GGA-PBEsol gives a Mg substitutional on Si in Ge2SiC (space group P3m1) (1 of 9 replaced) a density of states within about 0.4 eV of the Fermi level of 0.191 states/eV per atom. GGA-PBEsol predicts that a neutral Ta monovacancy (site 2 of 3) in TaC (space group P6_3mc) (36-atom supercell) has a density of states within about 0.4 eV of the Fermi level of 0.412 states/eV per atom.